We ran DFT (r2SCAN) on near-interface oxygen vacancy in a-ZrO₂/a-SiO₂ (interface 2, depth 1.4 Å into a-SiO₂, CN(Si) = 2, CN(Zr) = 1) (remark: one site in one model; shallow levels aren't counted) and found that its stable charge with the Fermi level at the VBM of amorphous ZrO2 is 2 e and its stable charge with the Fermi level at the CBM of amorphous ZrO2 is 0.00 e.